Computed values

Formula & Space group & Method & Result \\
\hline
Mg2Rh5P3 & Cmc21 & r²SCAN & states at the Fermi level per eV per atom of its element (Rh 4d) 0.36; states at the Fermi level per eV per atom of its element (P 3p) 0.23 \\
monoclinic HfTaTe4 & P2/m, monoclinic & r²SCAN+rVV10 & states at the Fermi level per eV per atom of its element (Hf 5d) 0.57; states at the Fermi level per eV per atom of its element (Ta 5d) 1.17; states at the Fermi level per eV per atom of its element (Te 5s) 0.006; states at the Fermi level per eV per atom of its element (Te 5p) 0.21 \\
monoclinic Ni3Al5 & C2/c, monoclinic & r²SCAN & states at the Fermi level per eV per atom of its element (Ni 3d) 0.23; states at the Fermi level per eV per atom of its element (Al 3p) 0.15 \\
tetragonal VNiSb & P4/nmm, tetragonal & r²SCAN & states at the Fermi level per eV per atom of its element (V 3d) 0.61; states at the Fermi level per eV per atom of its element (Ni 3d) 0.53; states at the Fermi level per eV per atom of its element (Sb 5s) 0.032; states at the Fermi level per eV per atom of its element (Sb 5p) 0.27 \\
monoclinic La3AgFe4O12 & Pm, monoclinic & r²SCAN+U & states at the Fermi level per eV per atom of its element (Ag 4d) 0.067; states at the Fermi level per eV per atom of its element (La 5d) 0.014; states at the Fermi level per eV per atom of its element (La 4f) 0.010; states at the Fermi level per eV per atom of its element (Fe 3d) 0.49; states at the Fermi level per eV per atom of its element (O 2p) 0.39 \\
hexagonal Pd6Sb2Se & P-62m, hexagonal & r²SCAN & states at the Fermi level per eV per atom of its element (Pd 4d) 0.48; states at the Fermi level per eV per atom of its element (Sb 5s) 0.15; states at the Fermi level per eV per atom of its element (Sb 5p) 0.64; states at the Fermi level per eV per atom of its element (Se 4p) 0.80 \\
tetragonal Sr2Ca4Sb3F2 & I4/mmm, tetragonal & r²SCAN+rVV10 & states at the Fermi level per eV per atom of its element (Sr 4d) 0.87; states at the Fermi level per eV per atom of its element (Ca 3d) 0.62; states at the Fermi level per eV per atom of its element (Sb 5s) 0.002; states at the Fermi level per eV per atom of its element (Sb 5p) 0.045; states at the Fermi level per eV per atom of its element (F 2p) 0.028 \\
La3Pd7As4 & C2/m & r²SCAN & states at the Fermi level per eV per atom of its element (La 5d) 0.20; states at the Fermi level per eV per atom of its element (La 4f) 0.040; states at the Fermi level per eV per atom of its element (Pd 4d) 0.25; states at the Fermi level per eV per atom of its element (As 4s) 0.015; states at the Fermi level per eV per atom of its element (As 4p) 0.33 \\
tetragonal BaIr2GeB & I4mm, tetragonal & r²SCAN & states at the Fermi level per eV per atom of its element (Ba 5d) 0.66; states at the Fermi level per eV per atom of its element (Ir 5d) 0.51; states at the Fermi level per eV per atom of its element (Ge 4s) 0.014; states at the Fermi level per eV per atom of its element (Ge 4p) 0.41; states at the Fermi level per eV per atom of its element (B 2p) 0.27 \\
tetragonal Ca2Pt3AgSn4 & P-4m2, tetragonal & r²SCAN & states at the Fermi level per eV per atom of its element (Ca 3d) 0.36; states at the Fermi level per eV per atom of its element (Pt 5d) 0.25; states at the Fermi level per eV per atom of its element (Ag 4d) 0.080; states at the Fermi level per eV per atom of its element (Sn 5s) 0.039; states at the Fermi level per eV per atom of its element (Sn 5p) 0.47 \\
orthorhombic La3Rh3Ga2 & Cmcm, orthorhombic & r²SCAN & states at the Fermi level per eV per atom of its element (La 5d) 0.52; states at the Fermi level per eV per atom of its element (La 4f) 0.063; states at the Fermi level per eV per atom of its element (Rh 4d) 0.28; states at the Fermi level per eV per atom of its element (Ga 4s) 0.042; states at the Fermi level per eV per atom of its element (Ga 4p) 0.28 \\
monoclinic BaMg9Au3 & C2/m, monoclinic & r²SCAN & states at the Fermi level per eV per atom of its element (Ba 5d) 1.50; states at the Fermi level per eV per atom of its element (Au 5d) 0.076 \\
orthorhombic Cr2FeN & Cmcm, orthorhombic & r²SCAN & states at the Fermi level per eV per atom of its element (Cr 3d) 0.46; states at the Fermi level per eV per atom of its element (Fe 3d) 0.58; states at the Fermi level per eV per atom of its element (N 2p) 0.070 \\
Fe4Rh5Cu & P4/mmm & r²SCAN & states at the Fermi level per eV per atom of its element (Fe 3d) 0.48; states at the Fermi level per eV per atom of its element (Rh 4d) 0.20; states at the Fermi level per eV per atom of its element (Cu 3d) 0.18 \\
cubic NbFeIrAl & F-43m, cubic & r²SCAN & states at the Fermi level per eV per atom of its element (Nb 4d) 0.29; states at the Fermi level per eV per atom of its element (Fe 3d) 0.45; states at the Fermi level per eV per atom of its element (Ir 5d) 0.23; states at the Fermi level per eV per atom of its element (Al 3p) 0.14 \\
tetragonal Ti2Ni9As & P4/mmm, tetragonal & r²SCAN & states at the Fermi level per eV per atom of its element (Ti 3d) 0.20; states at the Fermi level per eV per atom of its element (Ni 3d) 0.33; states at the Fermi level per eV per atom of its element (As 4s) 0.013; states at the Fermi level per eV per atom of its element (As 4p) 0.62 \\
tetragonal YScPtAg & P4mm, tetragonal & r²SCAN & states at the Fermi level per eV per atom of its element (Y 4d) 0.89; states at the Fermi level per eV per atom of its element (Sc 3d) 0.86; states at the Fermi level per eV per atom of its element (Pt 5d) 0.25; states at the Fermi level per eV per atom of its element (Ag 4d) 0.076 \\
tetragonal Pt6AuIn & P4/mmm, tetragonal & r²SCAN & states at the Fermi level per eV per atom of its element (Pt 5d) 1.06; states at the Fermi level per eV per atom of its element (Au 5d) 0.24; states at the Fermi level per eV per atom of its element (In 5s) 0.13; states at the Fermi level per eV per atom of its element (In 5p) 0.10 \\
Ba2BiSb & Amm2 & r²SCAN+rVV10 & states at the Fermi level per eV per atom of its element (Ba 5d) 0.13; states at the Fermi level per eV per atom of its element (Bi 6s) 0.031; states at the Fermi level per eV per atom of its element (Bi 6p) 0.45; states at the Fermi level per eV per atom of its element (Sb 5s) 0.013; states at the Fermi level per eV per atom of its element (Sb 5p) 0.21 \\
cubic PtBi3 & Im-3, cubic & r²SCAN+rVV10 & states at the Fermi level per eV per atom of its element (Pt 5d) 0.40; states at the Fermi level per eV per atom of its element (Bi 6s) 0.088; states at the Fermi level per eV per atom of its element (Bi 6p) 0.46 \\
CaLa4Y3S8 & R-3m & r²SCAN & states at the Fermi level per eV per atom of its element (Ca 3d) 0.25; states at the Fermi level per eV per atom of its element (La 5d) 1.01; states at the Fermi level per eV per atom of its element (La 4f) 0.21; states at the Fermi level per eV per atom of its element (Y 4d) 0.67; states at the Fermi level per eV per atom of its element (S 3p) 0.071 \\
MgCu4In & F-43m & r²SCAN & states at the Fermi level per eV per atom of its element (Cu 3d) 0.13; states at the Fermi level per eV per atom of its element (In 5s) 0.059; states at the Fermi level per eV per atom of its element (In 5p) 1.04 \\
tetragonal Ni2B & I4/mcm, tetragonal & r²SCAN & states at the Fermi level per eV per atom of its element (Ni 3d) 0.69; states at the Fermi level per eV per atom of its element (B 2p) 0.20 \\
monoclinic RbBa2OsO6 & P2_1/c, monoclinic & r²SCAN & states at the Fermi level per eV per atom of its element (Ba 5d) 0.056; states at the Fermi level per eV per atom of its element (Os 5d) 0.94; states at the Fermi level per eV per atom of its element (O 2p) 0.17 \\
cubic Ca2AgGe & Fm-3m, cubic & r²SCAN & states at the Fermi level per eV per atom of its element (Ca 3d) 0.42; states at the Fermi level per eV per atom of its element (Ag 4d) 0.048; states at the Fermi level per eV per atom of its element (Ge 4s) 0.015; states at the Fermi level per eV per atom of its element (Ge 4p) 0.73 \\
tetragonal LaPd4Zn8 & I4/mmm, tetragonal & r²SCAN & states at the Fermi level per eV per atom of its element (La 5d) 1.61; states at the Fermi level per eV per atom of its element (La 4f) 0.077; states at the Fermi level per eV per atom of its element (Pd 4d) 0.21; states at the Fermi level per eV per atom of its element (Zn 3d) 0.011 \\
YPd3Au4 & I4/mmm & r²SCAN & states at the Fermi level per eV per atom of its element (Y 4d) 0.54; states at the Fermi level per eV per atom of its element (Pd 4d) 0.43; states at the Fermi level per eV per atom of its element (Au 5d) 0.15 \\
orthorhombic Mg6Ag5Bi & Immm, orthorhombic & r²SCAN & states at the Fermi level per eV per atom of its element (Ag 4d) 0.024; states at the Fermi level per eV per atom of its element (Bi 6s) 0.027; states at the Fermi level per eV per atom of its element (Bi 6p) 0.33 \\
rhombohedral CaAu2Zn2Ga2 & R-3m, rhombohedral & r²SCAN & states at the Fermi level per eV per atom of its element (Ca 3d) 0.34; states at the Fermi level per eV per atom of its element (Au 5d) 0.070; states at the Fermi level per eV per atom of its element (Zn 3d) 0.007; states at the Fermi level per eV per atom of its element (Ga 4s) 0.036; states at the Fermi level per eV per atom of its element (Ga 4p) 0.48 \\
monoclinic K2LiCu2Cl6 & C2/m, monoclinic & r²SCAN+U+rVV10 & states at the Fermi level per eV per atom of its element (Cu 3d) 1.14; states at the Fermi level per eV per atom of its element (Cl 3p) 0.28 \\
monoclinic Ti4Pd2Pt3 & C2/m, monoclinic & r²SCAN & states at the Fermi level per eV per atom of its element (Ti 3d) 0.92; states at the Fermi level per eV per atom of its element (Pd 4d) 0.20; states at the Fermi level per eV per atom of its element (Pt 5d) 0.19 \\
Zr3NbAl8 & R3m & r²SCAN & states at the Fermi level per eV per atom of its element (Zr 4d) 0.86; states at the Fermi level per eV per atom of its element (Nb 4d) 1.12; states at the Fermi level per eV per atom of its element (Al 3p) 0.095 \\